| Compound | Space group | System | Theory | Remark | Result |
|---|---|---|---|---|---|
| In-Ga-Zn oxide (amorphous, 10:1:1 metal atomic ratio) | - | O atom (neighbours In at 2.08 Å (which has 5 O), In at 2.19 Å (5 O), In at 2.21 Å (5 O), In at 2.27 Å (5 O)), defect-free, quenched sample 1 | r2SCAN ΔSCF | not checked against measurements; a learned potential made the glass | XPS chemical shift ΔE_b of the O 1s level relative to its mean in the defect-free film 0.17 eV |
| hydroxylated α-Al2O3(0001) surface with 15.3 bridging OH groups per nm² | - | band of the bend of OH bonded to two Al (mixed with the bend of OH bonded to two Al and Mo; the 2nd highest in wavenumber of 4 such; 5 modes per cell) at the reacting site after the step O-H* + O-MoF5* → (O)2MoF4* + HF (earlier: MoF6 binds at O-H and loses F as HF), 1.4 nm² cell | rev-vdW-DF2 | not checked against measurements; the product may have lower forms | IR intensity per cell with the field normal to the surface 28 km/mol |
| gas-phase dissociative ionization e⁻ + SnH2(py) → SnH2 + pyridine⁺ + 2 e⁻ | - | py: pyridine | PBE0-D3(BJ)//ωB97X-D3(BJ) | not checked against measurements | reaction threshold energy from thermochemistry at 0 K 9.90 eV |
| HF attack on cluster-modeled low-k organosilicate (Si(OH)3-CH3) in water with Si-C bond rupture | - | 3 further explicit waters, etchant at 1 mol/L, an alternative to the lowest path found, associative path | ωB97M-V/C-PCM//B3LYP-D4 | this method missed its lab check | Gibbs free energy barrier at 25 °C (largest rise from the reactants or any preceding minimum) 176.2 kJ/mol |
| gaseous TaCl(OH)⁺ | - | cation of: chloro(hydroxo)tantalum | ωB97M-V//ωB97X-D3(BJ) | - | lowest-energy spin multiplicity 3 |
| hydrogen interstitial defect in a-In-Zn-O, In/Zn = 1/1 | - | 162-atom sample no. 2 | r2SCAN | a learned potential made the glass; not checked against measurements | site-averaged energy over all O sites above the lowest-energy form found, q = +1 0.73 eV; root-mean-square deviation of the site energy from its mean over all O sites, q = +1 0.33 eV |
| bare molybdenum(110) | - | reaction MoO2Br2 → MoOBr2* + O*, 1.12 nm² cell | r2SCAN+rVV10 | a structure isn't fully relaxed; an unconfirmed saddle | Bader charge of the reacting O atom at the transition state -1.16 e |
| aqueous-phase reaction of Si(OH)(NH2)2(OSiH3) with H3PO4 to form Si(OH)(NH2)2(OP(O)(OH)2) and SiH3(OH) | - | undissociated molecules at 1 mol/L in pure water, no explicit solvent | r2SCAN-D4/SMD//B3LYP-D4 | checked against only a few measurements | change in Gibbs energy on reaction at 25 °C -21.1 kJ/mol |
| bare Ru(0001) | - | HfCl4 adsorbed on a full inhibitor layer of (dimethylamino)trimethylsilane (bound by SiMe3(NMe2) → SiC5H14N* + ½ H2; 1.9 per nm²), 1.57 nm² cell | transition-state theory on optB88-vdW//r2SCAN+rVV10 | not checked against measurements; it binds more strongly between the inhibitors; rates may be too high at low temperature; with estimated vibrations | log10 of the rate constant for non-dissociative desorption in s⁻¹ at 150 °C 11.7; log10 of the rate constant for non-dissociative desorption in s⁻¹ at 250 °C 12.6 |
| gaseous GeCl2(OMe2)⁺ | - | doublet, cation of: dichloro(dimethyl ether)germanium | ωB97X-D3(BJ) | - | charge on the Ge atom from Hirshfeld population analysis (HPA) 0.54 e; Hirshfeld charge on each Cl atom 0.00 e; Hirshfeld charge on the dimethyl ether ligand 0.46 e; Hirshfeld spin population on the Ge atom 0.59; Hirshfeld atomic spin population of each Cl 0.16; Hirshfeld spin population on the dimethyl ether ligand 0.09 |
| single W atom on Se-deficient freestanding monolayer 1T-HfSe2, one Se atom removed from the top surface | - | - | HSE06+rVV10 on r2SCAN+rVV10 geometries | not checked against measurements; may not be converged; a trap on the path costs more to leave; assumes that the spin changes freely | crossing barrier from the upper face to the lower face, with the landed adatom as initial state 1.65 eV; crossing barrier from the lower face to the upper face, with the landed adatom as initial state 1.90 eV |
| In-Ga-Zn oxide (amorphous, 1:3:6 metal atomic ratio) | - | O atom (neighbours Ga at 1.86 Å (which has 4 O), Zn at 1.95 Å (4 O), Zn at 2.00 Å (3 O), Zn at 2.24 Å (4 O); 2.69 Å from the defect) at an O vacancy (charge 0; the missing O was bonded to 4 Zn; nearest metals Zn at 1.6 Å, Zn at 1.7 Å, Zn at 1.8 Å, Zn at 1.9 Å and Zn at 2.7 Å), 1 eV broadening, energy scale calibrated to ZnO's measured peak | r2SCAN with a full core hole | such values missed their lab check; a learned potential made the glass | O K-edge absorption onset at a cross section of 0.25 Mb 532.16 eV; centre of gravity of the oxygen K-edge X-ray absorption spectrum over 528–548 eV 538.52 eV; oxygen K-edge absorption peak energy (1st of 3 peaks) 534.8 eV; photon energy of O K-edge absorption peak 2 of 3 538.1 eV; energy of the 3rd of 3 peaks in the O K-edge XAS spectrum 542.7 eV |
| the gas-phase abstraction Ir(EtCp)(chd) + OH → Ir(cyclo[C(CHCH3)CHCHCHCH])(chd) + H2O | - | chd: 1,3-cyclohexadiene | PW6B95-D3(BJ)//ωB97X-D3(BJ) | the same calculation in ωB97M-V missed its lab check on activation energies | ΔH‡(298 K) relative to separated reactants on the doublet surface -25.7 kJ/mol |
| a-InGaZnO4 model prepared by cooling at 3 K/ps | - | Zn atom (with a share of the trapped electrons; neighbours O at 2.01, 2.01 and 2.01 Å; nearest metal In at 2.57 Å; 4.3 Å from the defect) at interstitial H (charge -1; as a hydroxyl; nearest metals Ga at 2.4 Å, In at 2.4 Å, Zn at 2.4 Å, In at 2.7 Å and Ga at 3.4 Å) | r2SCAN | such values missed their lab check; a learned potential made the glass; metals trap two of the electrons, and in HSE06 such forms are almost never as stable as charge +1; includes a lasting rearrangement of the glass | ⁶⁷Zn NMR quadrupolar coupling parameter C_Q 7.7 MHz; EFG asymmetry parameter η 0.25 |
| bare (110) face of NiAl | - | Cl atom (bonded to W, and to Al of the surface; one of 4 alike) of intact adsorbed WCl5, coverage 1.08 per nm² | r2SCAN on r2SCAN+rVV10 geometries | may include a change of magnetic state | Bader charge on core-ionised Cl, counting the hole's positive charge -0.09 e; Bader electron gain ΔN of the adsorbate in response to core ionization (overestimates the transferred charge) 0.62 |
| cobalt metal | P6_3/mmc | (0001) cleavage through a layer of substitutional Al on Co sites, 4.78 Al per nm² or 1 per 4 primitive cells of the plane, neutral cell, cut between atomic planes 1.98 Å apart | PBEsol | - | decohesion energy without relaxation at a separation of 2.2 Å beyond the equilibrium interplanar spacing 4.489 J m⁻²; ideal work of separation (rigid, fully separated) 4.819 J m⁻² |
| SiO2 on Si(001) under 1.5% biaxial tension | - | mean line of the regular Si atoms inside the amorphous SiO2 in a stack | HSE06 ΔSCF | one small model of the interface; includes this model's interface dipole | Si 2p binding energy relative to the Si valence band maximum, calibrated to one measured line 103.50 eV |
| lanthanum-doped Hf0.5Zr0.5O2 in the polar Pca2_1 phase, La on 6.25% of cation sites with compensating V_O on 1.56% of O sites | - | (001) film at -1% biaxial strain, one quasi-random Hf15Zr15La2O63 cell, single domain, axis 1 the long one and 3 along the polarization as counted from fluorite | r2SCAN | not checked against measurements | effective thin-film piezoelectric coefficient d33,f (substrate-clamped, along the surface normal) -2.96 pm/V |
| aqueous cleavage of the Si-H bond of Si(OH)-H on an edge of a ten-atom cage cut from silicon and capped with H, as on a (100) face (a cluster model of silicon) by HF2⁻ | - | 3 further explicit waters, etchant at 1 mol/L, associative path | LC-ωPBE-D3(BJ)/SMD//B3LYP-D4 | this method missed its lab check; the change with temperature is unreliable | log10 of the Eyring rate constant per bond (s⁻¹) at 80 °C and 1 M etchant -0.4 |
| indium monophosphide | F-43m | Sb_P at the (111) CTB, a rotation twin, charge 0, relative to its site in the bulk | PBEsol on rescaled r2SCAN geometries (VASP) | not checked against measurements | segregation energy in a hexagonally stacked layer 1.3 Å from the fault centre towards the cation face -0.003 eV; relative energy of the site in a cubic-stacked layer 2.1 Å from the fault centre towards the anion-terminated face -0.002 eV |
| gas-phase dissociative ionization e⁻ + ZrF4(NHMe2) → ZrF4 + HNMe2⁺ + 2 e⁻ | - | - | PBE0-D3(BJ)//ωB97X-D3(BJ) | not checked against measurements | reaction threshold energy from thermochemistry at 0 K 9.12 eV |
| the gas-phase dissociation W(CO)(N2) → W(N2) + CO | - | - | r2SCAN-D4//ωB97X-D3(BJ) | not checked against measurements; includes a large, rough spin-orbit shift; a ground state's spin is unsure | bond dissociation energy at 0 K 2.10 eV |
| P42/nmc tetragonal HfO2 containing 6.25% indium and 6.25% tantalum on the metal sites | - | stress-free, one quasi-random Hf28In2Ta2O64 cell | HSE06 on r2SCAN+rVV10 geometries | not checked against measurements | highest occupied level relative to that of the polar Pca2_1 phase, aligned at the anions -0.10 eV; CBM relative to the polar Pca21 phase's CBM, anion-aligned -0.07 eV |
| antipolar orthorhombic (Pbca) ZrO2 with Y on 3.12% of the cation sites and F on 1.56% of the anion sites | - | stress-free, one quasi-random Zr31YO63F cell | HSE06 on r2SCAN+rVV10 geometries | not checked against measurements | computed E_g (counting any defect levels) 5.5 eV |
| In-Ga-Zn oxide (amorphous, 2:1:1 metal atomic ratio) | - | O atom (bonded to 3 In and 1 Zn at 1.89 to 2.22 Å), defect-free, quenched sample 5 | HSE06 on r2SCAN geometries | such values missed their lab check; a learned potential made the glass | C_Q(¹⁷O) 1.65 MHz |
| dimerized Si(100)-(2×1) surface saturated with one Cl atom per dimer atom | - | reaction SiCl4 → SiCl3* + Cl* (opening one of the surface's Si-Si bonds), 1.18 nm² cell | rev-vdW-DF2//r2SCAN+rVV10 | not checked against measurements | ΔE_r for forming the adsorbed products from the non-interacting reactants, with the surface annealed 1.77 eV |
| isolated neutral F–Xe atom pair | - | lowest electronic state found, classical scattering by the repulsive part of the potential, by centre-of-mass energy | scalar-relativistic ωB97M-V | not checked against measurements | momentum-transport cross section for collisions at 100 eV 3.31 Å²; momentum-transport cross section for collisions at 300 eV 2.04 Å²; momentum-transport cross section for collisions at 1000 eV 0.992 Å²; momentum-transport cross section for collisions at 3000 eV 0.460 Å² |
| reaction Ta((CH3)3CN)(N(CH3)2)3* → Ta((CH3)3CN)(CH3NCH2)(N(CH3)2)2* + H* on Si-terminated TaSi2(10-12) | - | - | rev-vdW-DF2 | this method puts whole depositions too far uphill | reaction energy E_rxn, non-interacting separate adsorbates -0.18 eV |
| elemental rhodium | Fm-3m | in biaxial tension in (100), equal strains in the plane, free along its normal | r2SCAN | run without spin, though a magnetic state lies lower at the highest stress; past the first instability in r2SCAN | frequency of the softest non-translational phonon mode in a small supercell under 8% biaxial strain (negative values denote imaginary modes) -1.71 THz |
| Ge(100)-(2×1), with one H on each dimer atom | - | etch step (*Ge)2(*GeH)GeH + H2O(g) + H2O(g) → (*Ge)2(*GeH)Ge(OH) + H2(g) + H2O(g) (H2O replacing H, with a second H2O as the proton's relay), 1.28 nm² cell | r2SCAN+rVV10 | - | lower limit on the imaginary-mode frequency ν_i at the saddle point 1139 1/cm |
| third transition state in the aqueous cleavage of the Si-O bond of SiF3-OSiH3 (a cluster model of SiO2) by water (helped by H2PO4⁻) | - | 3 further explicit waters, etchant at 1 mol/L, associative path; at this point: H transfer | ωB97M-V/SMD//B3LYP-D4 | - | Si(central)–O(leaving) Wiberg index 0.43; IAO charge on the central Si atom 2.01 e; IAO charge q(O) of the leaving atom -0.90 e |
| gaseous BaO | - | name: barium monoxide | ωB97M-V without VV10//ωB97X-D3(BJ) | not checked against measurements | isotropic static electronic polarizability 6.44 Å^3 |